Within DFT (r2SCAN), intermetallic Ru₅PtAl₆ (space group Immm) is found to have a ΔEf of -0.84 eV/atom. Within DFT (r2SCAN), the barium nickel platinum germanide BaNiPtGe₂ (space group I-4m2) is found to have a ΔEf of -0.62 eV/atom. Within r²SCAN+rVV10, the francium silver bismuth bromide Fr₂AgBiBr₆ (space group Fm-3m) is found to have a ΔEf of -1.29 eV/atom. RbHI (space group C2/m) was studied in r²SCAN+rVV10, where its ΔEf equals -1.10 eV/atom.